Computed values

At the r2SCAN on HSE06 geometries level, the complex formed by a Si substitutional on Zn and a Zn-site vacancy (Si_Zn–V_Zn) in wurtzite zinc monoxide (P63mc, no. 186) (charge +1, spin 1/2, about C1 symmetry, nucleus: O with 4 Zn at 1.97 to 1.98 Å, 3.01 Å from the atom with the most spin) shows a quadrupole coupling eQVzz/h of ¹⁷O of -0.61 MHz and a net spin on the atom (in its Voronoi cell) of 0.037 electrons.
According to DFT-LDA, an anatase TiO2 supercell of 8 formula units with 1 Ti replaced by Er and 1 H added interstitially (relaxed to zero stress, lowest-energy configuration sampled, SG P1, axes as in ideal anatase, a ≤ b) (remark: not checked against measurements) has a lattice constant a of 3.733 Å, a lattice constant b of 3.754 Å, a lattice constant c of 9.965 Å, a volume per formula unit of 34.91 Å³ and a largest deviation of a cell angle from 90° of 0.9 degrees.
According to transition-state theory on optB88-vdW//r2SCAN+rVV10, the reaction Hf(NMe2)4 → C8H23HfN4* + H* (by C-H scission; Hf(NMe2)4 = tetrakis(dimethylamido)hafnium) at a full inhibitor layer of butanethiol (bound by BuSH → C4H9* + S* + ½ H2; 2.7 per nm²), less one molecule per cell, on clean W(110) (in-plane cell area 1.48 nm², pressure of the gas 10 Pa) (remark: not checked against measurements; an unconfirmed saddle; with estimated vibrations) has a Arrhenius activation energy of the reaction from the adsorbed state (250 °C) of 0.61 eV, a log10 of the rate constant of the reaction from the adsorbed state in s⁻¹ (250 °C) of 7.2, a log10 of the reverse rate constant in s⁻¹ (250 °C) of 7.8 and a log10 of the reaction probability per collision (250 °C) of -2.8.
At the ωB97M-V//ωB97X-D3(BJ) level, the gas-phase dissociation CuCp(C2Me2)⁻ → Cu(C2Me2)⁻ (as loosely held pieces) + Cp (C2Me2: 2-butyne) (remark: not checked against measurements; the ion is at best metastable; a dipole-bound anion wouldn't show in this basis) shows a dissociation energy at 0 K of 2.64 eV.
According to r2SCAN+rVV10, the band of the bend of OH bonded to two Hf (the higher in wavenumber of 2 such; one mode per cell) at the reacting site before the step O-H* + SiMe2(NMe2)2 → O-SiMe2(NMe2)* + HNMe2 on hydroxyl-terminated monoclinic HfO2(-111) with 2.3 terminal and 2.3 bridged OH per nm² (A_cell = 1.3 nm²) (remark: such values missed their lab check in r2SCAN+rVV10) has a harmonic wavenumber of 1088 cm-1 and a harmonic wavenumber with D in place of H of 789 cm-1.
At the HISS level, a Si dangling bond (backed by three Si, a centre of the Pb family) near the interface of Si(001)/SiO2 interface, model 2 (in the silicon, 1.3 Å away from interface 2) (remark: one site in one model; the same calculation in HSE06 failed its lab check) shows a transition level above valence band of Si (0/-1) of 1.07 eV.
According to LC-ωPBE-D3(BJ)/SMD//B3LYP-D4, the aqueous cleavage of the Ge-Si bond of Ge(SiH3)F2-SiH3 (a cluster model of SiGe) by water (3 further explicit waters, in pure water, direct path with no adduct) (remark: this method missed its lab check; the change with temperature is unreliable; ωB97M-V's barriers for Ge and SiGe are far above those from measured etch rates) has a log10 of the Eyring rate per bond in s⁻¹ (80 °C, in pure water) of -13.7 and a log10 of the Eyring rate per bond in s⁻¹ (160 °C, in pure water) of -10.2.
According to r²SCAN, a Ti substitutional on Al (Ti_Al) in wurtzite aluminium nitride has a distance from the Ti atom to its nearest neighbour, N (charge +1) of 1.92 Å, a displacement of the Ti atom from the lattice site (charge +1) of 0.04 Å, a distance from the Ti atom to its nearest neighbour, N (charge 0) of 1.96 Å, a displacement of the Ti atom from the lattice site (charge 0) of 0.12 Å, a distance from the Ti atom to its nearest neighbour, N (charge -1) of 2.07 Å and a displacement of the Ti atom from the lattice site (charge -1) of 0.26 Å.
According to TASK, a Ga vacancy near the interface of Al2O3 on GaN(0001) (interface 1: Ga-polar GaN(0001) against Al2O3, site 6.1 Å into GaN with 4 N neighbours) (remark: one site in one model; a metastable level in HSE06; the defect moves or rebonds away from this site; not converged with the cell's size; the same calculation in HSE06 missed its lab check) has a transition level above valence band of GaN (+3/0) of 0.20 eV.
According to CCSD(T)//ωB97X-D3(BJ), the gas-phase dissociative electron attachment e⁻ + InMe(iPr) → In(iPr) + CH3⁻ (remark: not checked against measurements) has a thermochemical threshold energy at 0 K of 1.05 eV.
At the transition-state theory on r2SCAN+rVV10 (no better than guessing on published processes) level, the initial uptake of MoCl5 after the inhibitor bis(dimethylamino)dimethylsilane (100 Pa; a layer with a one-molecule gap in each cell wherever it stays) on Mo(110) (bare) against a-Si3N4 terminated by NH2 at 4.3 per nm² and NH at 4.3 per nm² (precursor partial pressure 10 Pa) (remark: this method missed its lab check on sticking probabilities; first steps on ideal surfaces, not a film's selectivity; one patch of a glass that a learned potential made; the slab has a lower form; this approach missed its lab check on selectivity; uptake on Mo(110) is rough; uptake on Si3N4 may be too high) shows a log10 of the uptake rate on Mo(110) over that on Si3N4 (250 °C) of 0.0, a log10 of the uptake rate on Mo(110) over that on Si3N4 (400 °C) of 0.1 and a log10 of the uptake rate on Mo(110) over that on Si3N4 (550 °C) of 0.5.
According to ωB97X-D3(BJ), an intermediate of the gas-phase ligand exchange Ir(acac)(CO)2 + SiH2Cl2 → IrH(CO)2 + SiHCl2OC(CH3)(CHC(CH3)(O)) (singlet, whose only reacting bonds are the old Ir-O and the new Ir-H, off the path; acac: acetylacetonate) has a Ir-O distance (bond that the reaction breaks) of 2.06 Å, a Ir-O Mayer bond order (bond that the reaction breaks) of 0.77, a Si-H distance (bond that the reaction breaks) of 2.63 Å, a Si-H Mayer bond order (bond that the reaction breaks) of 0.08, a Ir-H distance (bond that the reaction forms) of 1.61 Å and a Ir-H Mayer bond order (bond that the reaction forms) of 0.82.
At the transition-state theory on rev-vdW-DF2//r2SCAN+rVV10 level, the reaction WF6 → WF5* + F* at a full inhibitor layer of acetic acid (bound by AcOH + OH* → C2H3O2* + H2O; 5.4 per nm²) on amorphous Al2O3 with 7.2 OH per nm² (1.11 nm² cell, gas at 10 Pa) (remark: not checked against measurements; from a constrained structure, not a true saddle; one patch of a glass that a learned potential made; the reference layer relaxed to a lower form; the slab has a lower form; with estimated vibrations) shows a log10 of the rate constant of the reaction from the adsorbed state in s⁻¹ (400 °C) of -0.8.
At the r²SCAN level, an O atom (bonded to 1 In, 1 Ga and 2 Zn at 1.91 to 2.26 Å) in low-density amorphous InGaZnO4 (4.75 g/cm³) (melt-quench model no. 1, without defects) (remark: such values missed their lab check; a learned potential made the glass) shows a quadrupole coupling C_Q of ¹⁷O of -3.10 MHz and a field-gradient asymmetry η of 0.24.
According to r2SCAN+rVV10, layered hexagonal (held flat) GaN with B on 4.17% of the cation sites (stress-free, one quasi-random Ga46B2N48 cell) has an effective coordination number of Ga of 3.4, a mean bond length of Ga of 1.918 Å, an effective coordination number of B of 3.0, a mean bond length of B of 1.521 Å, an effective coordination number of N of 3.1 and a mean bond length of N of 1.867 Å.
At the transition-state theory on optB88-vdW//r2SCAN+rVV10 level, HfCl4 adsorbed on a full inhibitor layer of aniline (bound by aniline + OH* → C6H6N* + H2O; 4.2 per nm²) on native copper oxide modeled as Cu2O(100) with 5.6 bridging OH nm⁻² (slab cell with a surface area of 1.43 nm²) (remark: not checked against measurements; the adsorbed precursor has a lower state, perhaps behind a barrier; with estimated vibrations) shows a Arrhenius activation energy of molecular desorption (250 °C) of 0.42 eV, a log10 of the rate constant of molecular desorption in s⁻¹ (150 °C) of 11.4, a log10 of the rate constant of molecular desorption in s⁻¹ (250 °C) of 12.4 and a log10 of the rate constant of molecular desorption in s⁻¹ (350 °C) of 13.0.
According to PBEsol on rescaled r2SCAN geometries, a free-standing 1.9 nm thick (110) film of RuAl (Pm-3m) (9 atomic layers, with 7.9 H atoms/nm² adsorbed in an ordered layer on the top face, 300 K, current along [001]) (remark: not checked against measurements; a slightly lower magnetic state may exist; for the clean film: functionals differ widely on its moments) has a ratio to the clean film's ballistic conductance (along the same crystal direction) of 0.930.
According to optB88-vdW//rev-vdW-DF2, B adatom layer on the (111) face of nickel (lateral cell area: 0.85 nm²) (remark: not checked against measurements; the surface itself rearranges) has a mean formation energy per adsorbate (7.1 per nm², against BH3(g) and H2(g)) of -1.22 eV.
At the rev-vdW-DF2//r2SCAN+rVV10 level, the reaction Sc* + 3 F* + 2 HCl(g) → Sc vacancy + ScFCl2(g) + 2 HF(g) at a top Sc atom (originally bonded to 6 F) on six-coordinated surface site of ScF3(100) (A = 1.62 nm² per surface cell) (remark: r2SCAN+rVV10 missed its lab check on which materials etch; includes a rearrangement of the surface; the vacancy's form may be peculiar to r2SCAN+rVV10) shows an overall reaction energy per atom removed of 4.68 eV.
According to transition-state theory on optB88-vdW//r2SCAN+rVV10, the reaction HfCp2Cl2 → Hf(C5H5)2Cl* + Cl* (HfCp2Cl2 = dichlorobis(cyclopentadienyl)hafnium) on amorphous TiO2 surface bearing 4.1 OH groups per nm² (in-plane cell area 1.46 nm², pressure of the gas 10 Pa) (remark: r2SCAN+rVV10 missed its lab check on sticking probabilities; one patch of a glass that a learned potential made; the product can fall back, so it assumes a further step that takes 1 s) has a log10 of the net rate per site in s⁻¹, ignoring competing reactions (150 °C) of 1.0, a log10 of the net rate per site in s⁻¹, ignoring competing reactions (250 °C) of -0.9, a log10 of the net rate per site in s⁻¹, ignoring competing reactions (350 °C) of -3.2 and a log10 of the net rate per site in s⁻¹, ignoring competing reactions (450 °C) of -4.8.
According to rev-vdW-DF2//PBE0-D3(BJ), the gas-phase reaction Al(CH3CH(CH2)CH3)3 → AlH(CH3CH(CH2)CH3)2 + CH3C(CH2)CH3 (remark: the same calculation in ωB97M-V missed its lab check) has a reaction enthalpy at 298 K of 94.9 kJ/mol.
According to optB88-vdW//r2SCAN+rVV10, the reaction MoO2Cl2 → MoO2Cl* + Cl* at a full inhibitor layer of bis(dimethylamino)dimethylsilane (bound by SiMe2(NMe2)2 → SiC6H17N2* + ½ H2; 1.9 per nm²) on clean Ru(0001) (slab cell with a surface area of 1.57 nm²) (remark: not checked against measurements; the inhibitors move aside, over an unknown barrier; the top may be a constrained point on the way into the layer) has a transition-state energy (relative to the separated reactants) of -0.74 eV.
At the binary-encounter-Bethe (BEB) theory on Hartree-Fock orbitals with an ωB97M-V threshold level, gaseous PhSH (name: benzenethiol) (remark: not checked against measurements) shows a total electron-impact ionization cross section at 10 eV of 0.488 Å², a total electron-impact ionization cross section at 12 eV of 1.35 Å², a total electron-impact ionization cross section at 15 eV of 3.04 Å², a total electron-impact ionization cross section at 20 eV of 6.39 Å², a total electron-impact ionization cross section at 30 eV of 11.3 Å² and a total electron-impact ionization cross section at 50 eV of 15.4 Å².
At the GGA-PBEsol level, cluster of 5 Mo atoms on Ag(111) (adsorbed without reacting with the surface) (remark: the same calculation in r2SCAN+rVV10 missed its lab check; rests on an intact structure that is metastable against reacting with the surface) shows an energy of the heaped or upright form less the flat-lying form of -0.56 eV.